DFT results

We ran PBEsol on Si: silicon with 1 As and 2 C added, and 2 Si removed, structure bd4049 and found that its relative energy (starting structure = 0) is -1.72 eV.
We ran PBEsol on SiO2: α-quartz with 1 B, 1 Na and 1 H added, and 1 O removed, in charge state +2, structure c1132b and found that its relative energy (starting structure = 0) is -2.41 eV.
We ran PBEsol on HfO2: monoclinic HfO2 with 1 O and 3 H added, in charge state −1, structure 81a263 and found that its relative energy (starting structure = 0) is -2.24 eV.
When GaN: GaN with 2 Mg, 1 O and 2 H added, and 2 Ga and 1 N removed, in charge state −1, structure 71670d is calculated with PBEsol, the relative energy (starting structure = 0) is -2.16 eV.
When AlN: AlN with 2 Ge added, and 2 Al and 1 N removed, in charge state +1, structure 6ea58e is calculated with PBEsol, the relative energy (starting structure = 0) is -1.20 eV.
We ran PBEsol on Cu: the Cu(100) surface with 2 Cu and 1 Si added, structure a9ac6b and found that its relative energy (starting structure = 0) is -0.62 eV.
We ran PBEsol on Al2O3: α-Al2O3 with 1 Hf and 1 Mg added, and 3 Al removed, in charge state −1, structure 12ade1 and found that its relative energy (starting structure = 0) is 0.99 eV.